Compound, Case, Functional, Remark, Result
a-HfO2 functionalized with OH at 6.7 groups/nm², "surface Hf atom (bonded to 7 O; 2.6 Å below the adsorbate-free surface's top heavy atom) beside intact adsorbed Sn(NMe2)4, coverage 0.84 per nm²", r2SCAN ΔSCF on r2SCAN+rVV10 geometries, "its lab check passed, but had no case like this; one small patch, and a learned potential made the glass; its calibration, in a metal, may not carry over; at best metastable, as a reacted form is lower; a bond of the surface opens; less sure for a transition metal in a compound", binding energy Eb of the hafnium 4f7/2 level with respect to the vacuum level of the surface without adsorbates (calibrated to one measured line) 21.09 eV
amorphous InGaZnO4 (cooled at 270 K/ps), "O atom (bonded to 2 Ga and 1 Zn at 1.84 to 2.02 Å), defect-free, quenched sample 5", HSE06 on r2SCAN geometries, such values missed their lab check; a learned potential made the glass, ¹⁷O C_Q 3.04 MHz
amorphous SiO2 with 4.1 OH per nm², "etch step (*O)3Si(OH) + H2O(g) → (*O)2Si(OH)2 + *OH (H2O breaking the Si-O back bond), at a site where one Si atom starts bonded to O at 1.59, O at 1.61, O at 1.64, O at 1.65 Å, 1.45 nm² cell", ωB97M-V//r2SCAN+rVV10, "r2SCAN+rVV10 missed its lab check on barriers; a higher saddle may lie on the way; one patch of a glass that a learned potential made; one site of one small amorphous model; the surface is metastable, as it has a lower form", "activation energy Ea, referenced to the adsorbed state 1.58 eV; energy of the transition state relative to the isolated reactants 0.92 eV; activation barrier in the reverse direction 1.98 eV"
elementary step Mo(C2H5)F3* + * → MoF3* + C2H5* on Mo(110), -, optB88-vdW//rev-vdW-DF2, this method puts whole depositions too far uphill, "energy change of the surface reaction, each species adsorbed on its own -0.23 eV"
Mo at the (11-21)[1-100] symmetric tilt grain boundary in hcp Ru, "substituting on the most compressed Ru site, one solute atom per 0.84 nm²", r2SCAN, this method missed its lab check, "dopant or impurity segregation energy, bulk Ru substitutional site as zero (negative if trapped) -0.06 eV"
perovskite BaTiO3 with 1 Ca for Ba in 8 formula units, "stress-free, space group R3m", r2SCAN+rVV10, not checked against measurements; functionals give different space groups, mean bond distance around Ba 2.822 Å; minimum first-shell bond length R_min of Ba 2.754 Å; effective CN of Ba atoms 11.9; max. Ba displacement from ideal site 0.11 Å; mean bond distance around Ca 2.690 Å; minimum first-shell bond length R_min of Ca 2.509 Å
amorphous indium gallium zinc oxide with an atomic ratio of In:Ga:Zn = 1:1:2, "O atom (neighbours Ga at 1.87 Å (which has 3 O), Zn at 1.97 Å (4 O), In at 2.16 Å (5 O), Zn at 2.32 Å (5 O); 3.04 Å from the defect) at an O vacancy (charge +1; the missing O was bonded to 2 Ga and 1 Zn; nearest metals Ga at 1.6 Å, Ga at 2.0 Å, Zn at 2.3 Å, Zn at 3.5 Å and Ga at 3.6 Å)", HSE06 on r2SCAN geometries, not checked against measurements; a learned potential made the glass; this form is never the stable one in HSE06, isotropic ¹⁷O hyperfine constant a_iso -40.0 MHz; ¹⁷O hyperfine tensor eigenvalue closest to zero -26.6 MHz; intermediate-magnitude principal value of the ¹⁷O hyperfine tensor -26.8 MHz; ¹⁷O hyperfine principal value (largest in magnitude) -66.6 MHz
C in place of one Zr atom 1.1 Å below the Si-terminated ZrSi2(021) surface, "axes c < a < b, C relaxes off the site", rev-vdW-DF2, "metastable, as a structure with a displaced host atom lies lower", C height above the topmost atoms of the clean surface 0.25 Å; distance of C from the ideal lattice position 2.33 Å; C–Si nearest-neighbour distance 1.77 Å; Bader effective charge of C -2.03 e; largest shift in a host atom's position 0.20 Å
"ethylenediamine adsorbed on hydroxylated α-Al2O3(0001), with 15.3 bridging OH per nm²", "coverage 0.73 per nm², intact", rev-vdW-DF2//r2SCAN+rVV10, not checked against measurements, "E_slab+ads − E_slab − E_ads,free -0.83 eV"